At the PET-OMAD-S (machine-learned potential) level, the (100) surface of LaAu2Ag2 (space group I4/mmm) (4.0 Å film) shows a surface energy γ of 1.08 J/m².

According to BEEF-vdW, the (110) facet of TaW<sub>5</sub>Mo<sub>4</sub> (space group P4/mmm) (thickness t = 8.9 Å) (remark: doubtful: it includes the strain energy of another functional's geometry) has a surface energy γ of 3.18 J/m².

At the MACE-MPA-0 (machine-learned potential) level, the (10-10) facet of Pt<sub>2</sub>In<sub>3</sub> (space group P-3m1) (thickness t = 11.8 Å) shows a surface energy γ of 0.97 J/m².

According to rev-vdW-DF2, the (110) facet of BaSiF<sub>6</sub> (space group Fm-3m) (thickness t = 12.1 Å) has a surface energy γ of 0.54 J/m².